First-principles data

According to HSE06, interstitial K in ceria (CeO2) (space group Fm-3m) has a distance between K and its nearest neighbor O in the +1 charge state of 2.45 angstrom and a distance between K and its nearest neighbor O in the 0 charge state of 2.45 angstrom. At the DD-RSH-CAM level, a Kᵢ center in polar orthorhombic HfO₂ (space group Pca2₁, no. 29) (remark: this charge state isn't settled) shows a distance between K and its nearest neighbor O in the -4 charge state of 2.22 angstrom and a distance between K and its nearest neighbor O in the -5 charge state of 2.22 angstrom. According to r²SCAN, a K_Nb center in ζ-Nb₂O₅ has a distance between K and its nearest neighbor O in the -1 charge state of 2.39 angstrom, a Δr(K) from the lattice site, q = -1 of 0.68 angstrom, a distance between K and its nearest neighbor O in the -2 charge state of 2.39 angstrom, a Δr(K) from the lattice site, q = -2 of 0.58 angstrom, a distance between K and its nearest neighbor O in the -4 charge state of 2.35 angstrom and a Δr(K) from the lattice site, q = -4 of 0.36 angstrom.